r2SCAN gives LaFe2O6 (No. 162) a misfit strain for the best simple symmetry-preserving match to Ni(111) of 0.3 %.